Computed values

Compound; Case; Theory; Remark; Result
AlN(0001) with 75% F coverage relative to the top-layer Al sites; Al atom (bonded to 3 C, and to F of the surface) of intact adsorbed AlMe3, adsorbed at an areal density of 1.00/nm²; HSE06 ΔSCF on r2SCAN+rVV10 geometries; "not checked against measurements; the slab has an unscreened polarization field; a bond of the surface opens"; Al 2p3/2 core-level shift vs. Al bonded to 3 C in gas-phase Al(CH3)3 1.52 eV
bare a-Al₂O₃; "surface Al atom (bonded to 3 O, and to F of the adsorbate; 0.2 Å below the adsorbate-free surface's top heavy atom) beside reacted WF6 (split into F5W (on Al and O) and F (on Al)), adsorbed at an areal density of 0.90/nm²"; r2SCAN ΔSCF on r2SCAN+rVV10 geometries; "its lab check passed, but had no case like this; one small patch, and a learned potential made the glass; other products may be lower"; "EB(Al 2p3/2) − EB(substrate Al 2p3/2) 0.49 eV; ΔBE_initial(Al 2p3/2) vs. substrate peak 0.10 eV; final-state component of the Al 2p3/2 CLS (referenced to the substrate line) 0.39 eV"